## Sr5CaMg4 (space group P4/mmm)
PET-OMat-S (machine-learned potential) results
bulk modulus B0: 16 GPa

## L12 HfPt3
PET-OMat-S (machine-learned potential) results
bulk modulus B0: 228 GPa

## HfNiSi3 (space group P2/m, monoclinic)
DFT-PBEsol results
bulk modulus B0: 162 GPa

## YZnGa (space group Imm2, orthorhombic)
PET-OMAD-S (machine-learned potential) results
bulk modulus B0: 75 GPa

## Ca4As2BrI (space group R-3m, rhombohedral)
DFT-r2SCAN results
bulk modulus B0: 34 GPa

## TiWSe4 (space group P2/m, monoclinic)
rVV10 results
bulk modulus B0: 44 GPa

## NiCuAl4 (space group P3m1, trigonal)
PET-OMat-S (machine-learned potential) results
bulk modulus B0: 106 GPa

## CsYbS2 (space group P63/mmc)
DFT-PBEsol results
bulk modulus B0: 48 GPa

## Ru6Rh6CuNi3 (space group Fmm2, orthorhombic)
SevenNet-l3i5 (machine-learned potential) results
bulk modulus B0: 255 GPa

## Zr3SiP (space group Cmcm, orthorhombic)
DFT-PBEsol results
bulk modulus B0: 125 GPa

## wolframite-type GaNbO4
MACE-MPA-0 (machine-learned potential) results
bulk modulus B0: 176 GPa

## TaMo (space group Fd-3m, cubic), fixed WMo cell
DFT-r2SCAN results
bulk modulus B0: 293 GPa

## Cd3Be2S3Te2 (space group I-4m2)
DFT-PBEsol results
bulk modulus B0: 60 GPa

## PbMgSn2Se4 (space group Cmmm)
DFT-r2SCAN results
bulk modulus B0: 56 GPa

## Ba2Zn2AsSbF2 (space group P4mm)
PET-MAD-S 1.6 (machine-learned potential) results
bulk modulus B0: 48 GPa

## NiTa2H12 (space group P-1, triclinic)
rVV10 results
bulk modulus B0: 88 GPa

## UCo5Si3 (space group P4/mmm)
PET-OMat-S (machine-learned potential) results
bulk modulus B0: 162 GPa

## CaZn2O3 (space group Immm, orthorhombic)
DFT (LDA) results
bulk modulus B0: 156 GPa

## BaGeO3 (space group R-3m), on the lattice of BaSiO3
rigid-ion Morse (force field) results
bulk modulus B0: 180 GPa

## BaFeMnP2 (space group I-4m2, tetragonal)
DFT-PBEsol results
bulk modulus B0: 92 GPa

## Fe2NiPt (space group P4/mmm, tetragonal)
EAM (force field) results
bulk modulus B0: 173 GPa

## Ge4SSe6Te (space group P3m1, trigonal)
r²SCAN+D3(BJ) results
bulk modulus B0: 33 GPa

## Ti4CrN4 (space group I4/m, tetragonal)
DFT-r2SCAN results
bulk modulus B0: 215 GPa

## RhGa2 (space group Fm-3m, cubic)
PET-OMat-S (machine-learned potential) results
bulk modulus B0: 108 GPa